DFT results

r²SCAN+rVV10 gives layered hexagonal (flat-constrained) GaN anion-doped with O on 6.25% of anion sites and charge-compensated by vacancies on 2.08% of cation sites (variable-cell relaxation to zero stress, Ga47N45O3 supercell) a unit-cell volume per cation site of 22.09 Å³ and an axial ratio c/a of 1.415. r²SCAN+rVV10 gives polar orthorhombic (Pca21) HfO2 with Ca on 3.12% of the cation sites and compensating vacancies on 1.56% of the O sites (Hf31CaO63 SQS supercell, one configuration, matched to the polar phase's (001) plane at +1% biaxial strain, own lowest-energy orientation) a unit-cell volume per cation site of 33.52 Å³ and an average biaxial film stress σf (compressive negative) of 2.3 GPa.